The recoil ejection of SiH from the surface of Si(111) with a monolayer of H in on-top sites (one per top-layer Si) (8.74 eV center-of-mass recoil of SiH along the outward normal, with its Si atom 1.50 Å below the highest atom and 3 Si-Si bonds to the substrate, cell area 1.15 nm², T = 0 K, one trajectory) was studied in r2SCAN molecular dynamics, where its attractive force drawing SiH back to the surface after 7.2 fs equals 3.65 eV/Å, its attractive force drawing SiH back to the surface after 15.06 fs equals 5.20 eV/Å, its attractive force drawing SiH back to the surface after 25.26 fs equals 4.63 eV/Å, its attractive force drawing SiH back to the surface after 37.77 fs equals 1.81 eV/Å, its attractive force drawing SiH back to the surface after 56.36 fs equals 1.01 eV/Å and its attractive force drawing SiH back to the surface after 79.9 fs equals 0.53 eV/Å.